r2SCAN+rVV10 run on hydroxylated (0001) face of hexagonal La2O3 at an areal OH density of 10.0 nm⁻², reaction MoCl5 → MoCl4* + Cl*, lateral cell area: 1.20 nm² (remark: other bonds change too; the slab has a lower form; the surface has many forms, and lower ones may exist) finished: net Bader charge of the reacting La atom at the TS = 2.13 e, net Bader charge of the reacting O atom at the TS = -0.96 e, net Bader charge of the reacting Mo atom at the TS = 2.22 e, net Bader charge of the reacting Cl atom at the TS = -0.77 e